Computed values

N5Sc4Zr (space group I4/m) | r2SCAN meta-GGA | volumetric mass density 4.93 g/cm³ | energy relative to the most stable decomposition products -1 meV atom⁻¹ | cohesive energy 6.75 eV per atom | DOS at the Fermi level 0.15 per eV per atom
Lu2MgS4 (space group Fd-3m) | r2SCAN meta-GGA | volumetric mass density 5.08 g/cm³ | energy relative to the most stable decomposition products -13 meV atom⁻¹ | cohesive energy 5.32 eV per atom
CaFeO2 (space group P-42_1m) | r2SCAN+U | volumetric mass density 4.15 g/cm³ | energy relative to the most stable decomposition products 35 meV atom⁻¹
Nd63W (space group Fm-3m) | r2SCAN meta-GGA | volumetric mass density 6.90 g/cm³ | energy relative to the most stable decomposition products 56 meV atom⁻¹ | DOS at the Fermi level 1.22 per eV per atom
KTa2Te4 (space group C2/m) | r2SCAN meta-GGA | volumetric mass density 7.14 g/cm³ | energy relative to the most stable decomposition products 12 meV atom⁻¹ | cohesive energy 4.31 eV per atom | DOS at the Fermi level 0.51 per eV per atom
BaSr7Rh8Te8O48 (space group C2) | r2SCAN meta-GGA | volumetric mass density 5.44 g/cm³ | energy relative to the most stable decomposition products 11 meV atom⁻¹ | cohesive energy 4.57 eV per atom
NO6Ta3 (space group Cm) | r2SCAN+rVV10 | volumetric mass density 7.92 g/cm³ | energy relative to the most stable decomposition products 35 meV atom⁻¹ | cohesive energy 7.48 eV per atom
fluorite-type CoSi2 (space group Fm-3m) | r2SCAN meta-GGA | volumetric mass density 5.09 g/cm³ | energy relative to the most stable decomposition products -82 meV atom⁻¹ | cohesive energy 5.09 eV per atom | DOS at the Fermi level 0.32 per eV per atom [experiment: density = 4.95 g/cm³ (cubic), cohesive energy = 4.931 eV per atom (latent heat of sublimation)]
C3Mo2Ta2 (space group R-3m) | r2SCAN meta-GGA | volumetric mass density 11.86 g/cm³ | energy relative to the most stable decomposition products 18 meV atom⁻¹ | cohesive energy 7.58 eV per atom | DOS at the Fermi level 0.30 per eV per atom
In2TeS4 (space group I4/m) | r2SCAN+rVV10 | volumetric mass density 4.51 g/cm³ | energy relative to the most stable decomposition products 48 meV atom⁻¹ | cohesive energy 3.38 eV per atom
LiSbZr (space group P4/nmm) | r2SCAN meta-GGA | volumetric mass density 6.00 g/cm³ | energy relative to the most stable decomposition products 40 meV atom⁻¹ | cohesive energy 4.02 eV per atom | DOS at the Fermi level 0.41 per eV per atom
Al9Co3Y2 (space group Cmcm) | r2SCAN meta-GGA | volumetric mass density 4.57 g/cm³ | energy relative to the most stable decomposition products -5 meV atom⁻¹ | cohesive energy 4.44 eV per atom | DOS at the Fermi level 0.41 per eV per atom
Sr2CaMoO6 (space group P21/c) | r2SCAN meta-GGA | volumetric mass density 4.91 g/cm³ | energy relative to the most stable decomposition products -23 meV atom⁻¹ | cohesive energy 5.76 eV per atom
Ba3Bi3Pd2 (space group Cmcm) | r2SCAN+rVV10 | volumetric mass density 8.29 g/cm³ | energy relative to the most stable decomposition products 32 meV atom⁻¹ | cohesive energy 3.79 eV per atom | DOS at the Fermi level 0.35 per eV per atom
AsCaPd2 (space group Pnma) | DFT (PBEsol) | volumetric mass density 7.55 g/cm³ | energy relative to the most stable decomposition products -13 meV atom⁻¹ | DOS at the Fermi level 0.42 per eV per atom
In4S9Sb2 (space group P2_1/m) | r2SCAN+rVV10 | volumetric mass density 4.64 g/cm³ | energy relative to the most stable decomposition products 7 meV atom⁻¹ | cohesive energy 3.55 eV per atom
Mn3CrS6 (space group R-3) | r2SCAN meta-GGA | volumetric mass density 3.72 g/cm³ | energy relative to the most stable decomposition products 72 meV atom⁻¹ | cohesive energy 3.98 eV per atom | DOS at the Fermi level 0.36 per eV per atom
ordered Cd0.5Zn0.5Se (space group I-42d) | r2SCAN+rVV10 | volumetric mass density 5.53 g/cm³ | energy relative to the most stable decomposition products 4 meV atom⁻¹ | cohesive energy 2.88 eV per atom
Ba3La4O9 (space group R3) | r2SCAN meta-GGA | volumetric mass density 5.83 g/cm³ | energy relative to the most stable decomposition products 55 meV atom⁻¹ | cohesive energy 6.26 eV per atom
Bi8Br4RuS16Sb3 (space group C2/m) | r2SCAN+rVV10 | volumetric mass density 6.44 g/cm³ | energy relative to the most stable decomposition products 61 meV atom⁻¹ | cohesive energy 3.29 eV per atom
La16CdNi7Ir8O48 (space group P-1) | r2SCAN+U | volumetric mass density 8.32 g/cm³ | energy relative to the most stable decomposition products 8 meV atom⁻¹
Al31C32SbV64 (space group P-6m2) | r2SCAN meta-GGA | volumetric mass density 5.04 g/cm³ | energy relative to the most stable decomposition products 3 meV atom⁻¹ | cohesive energy 5.71 eV per atom | DOS at the Fermi level 0.59 per eV per atom
BiInTe2 (space group R-3m) | r2SCAN+rVV10 | volumetric mass density 7.28 g/cm³ | energy relative to the most stable decomposition products 45 meV atom⁻¹ | cohesive energy 2.82 eV per atom | DOS at the Fermi level 0.02 per eV per atom
Mg4ZnSe5 (space group R3m) | r2SCAN meta-GGA | volumetric mass density 3.63 g/cm³ | energy relative to the most stable decomposition products 13 meV atom⁻¹ | cohesive energy 3.43 eV per atom